Calculated properties

crystal, case, theory, remark, minimum one-step diffusion barrier for H hopping between metal neighbors in the 0 charge state [eV]
V_O filled by two H in low-density amorphous InGaZnO₄ (mass density 4.75 g/cm³), mean over sites, HISS, a learned potential made the glass; not checked against measurements, 0.85